β-Si₃N₄(0001) surface with 6.0 NH₂ and 6.0 NH groups per nm², surface N atom (bonded to 2 H and Si, and to Hf of the adsorbate; donating an H bond to N; 0.1 Å above the adsorbate-free surface's top heavy atom; one of 2 alike) beside the adsorbed product of the step N-H* + N-Hf(NH2)3* → (N)2Hf(NH2)2* + NH3 (earlier: HfCl4 binds at N-H and loses Cl as HCl, then NH3 replaces the grafted group's Cl with NH2, releasing HCl (three times)), coverage 0.67 per nm² by HSE06 ΔSCF on r2SCAN+rVV10 geometries (remark: its lab check passed, but had no case like this; the product may have lower forms) => binding energy E_b of the nitrogen 1s level with respect to the vacuum level of the surface without adsorbates (calibrated to one measured line) 402.60 eV, ΔE_B(N 1s) relative to the substrate line 2.16 eV
amorphous SiO2 with 4.1 Si-CH3 per nm², N atom (in a molecule with no bond to the surface; bonded to 2 C and Zr; one of 4 alike) of intact adsorbed Zr(NEtMe)4, coverage 0.69 per nm² by r2SCAN ΔSCF on r2SCAN+rVV10 geometries (remark: its lab check passed, but had no case like this; one small patch, and a learned potential made the glass) => binding energy E_b of the nitrogen 1s level with respect to the vacuum level of the surface without adsorbates (calibrated to one measured line) 401.80 eV